CdHgSSe (P3m1, trigonal)
functional: RPBE
remark: without LO-TO splitting
maximum zone-center phonon frequency (no LO-TO splitting): 233 1/cm